DFT results

With r2SCAN, we obtain for KRa2BiO5 in Immm a d_NN(Bi–O) of 2.12 Å, a d_NN(Ra–O) of 2.67 Å and a d_NN(K–O) of 3.25 Å.

With r2SCAN+rVV10, we obtain for Cs2Ag2MgBr6 in R-3m a d_NN(Ag–Br) of 2.57 Å, a d_NN(Mg–Br) of 2.66 Å and a d_NN(Cs–Ag) of 3.61 Å.

Calculations on Hg3In4I4 in P-1 with r2SCAN+rVV10 yield a Hg–Hg nearest-neighbor distance of 3.07 Å, a d_NN(Hg–In) of 3.10 Å and a d_NN(In–I) of 3.16 Å.

With r2SCAN+rVV10, we obtain for Cd3AsCl3 in Pnma a d_NN(Cd–As) of 2.52 Å and a d_NN(Cd–Cl) of 2.52 Å.

Calculations on Ba3IrC4 in C2/m with r2SCAN yield a C–C nearest-neighbor distance of 1.29 Å, a d_NN(Ir–C) of 1.97 Å and a d_NN(Ba–C) of 2.91 Å.

Calculations on NASICON-type CuTi2(PO4)3 with r2SCAN yield a d_NN(P–O) of 1.53 Å, a d_NN(Ti–O) of 1.91 Å and a d_NN(Cu–O) of 2.27 Å.

Calculations on PbVO3Cl in Pnma with r2SCAN+rVV10 yield a d_NN(V–O) of 1.61 Å, a d_NN(Pb–O) of 2.53 Å and a d_NN(Pb–Cl) of 2.82 Å.

With r2SCAN, we obtain for ScMgPtAu in F-43m a d_NN(Mg–Pt) of 2.83 Å, a d_NN(Sc–Au) of 2.83 Å and a d_NN(Sc–Pt) of 2.83 Å.

With r2SCAN, we obtain for Sc4BCl5 in C2/m a d_NN(Sc–B) of 2.28 Å and a d_NN(Sc–Cl) of 2.55 Å.

Calculations on ScTe in P4/nmm with r2SCAN+rVV10 yield a d_NN(Sc–Te) of 2.91 Å.

With r2SCAN, we obtain for Ba3Ag4Zn4 in Immm a d_NN(Ag–Zn) of 2.65 Å, a Zn–Zn nearest-neighbor distance of 2.65 Å, a d_NN(Ba–Ag) of 3.51 Å and a d_NN(Ba–Zn) of 3.56 Å.

Calculations on BaAuGa3 in Cmcm with r2SCAN yield a Ga–Ga nearest-neighbor distance of 2.66 Å, a d_NN(Au–Ga) of 2.68 Å and a d_NN(Ba–Ga) of 3.41 Å.